Within derived from HSE06, and from a hydrogen-like model (on r²SCAN+rVV10's band mass), and from the study of a defect (r²SCAN+rVV10, against HSE06's band edges), Se on Bi's site in Sr4Bi2O [I4mm] is found to have an E$_{form}$ of ionized Se at the CBM of 0.83 eV.